Simulation summary

NaMnSb (sodium manganese antimonide) (space group P4/nmm), uniaxial ε_[100] = -1.5%, ε_⊥ = 0 by r2SCAN+rVV10 -> largest spin moment on one atom 4.441 μB; vs measured: unstrained NaMnSb (PbFCl type, P4/nmm): ordered moment 4.08 μB (for Mn, extrapolated to 0 K)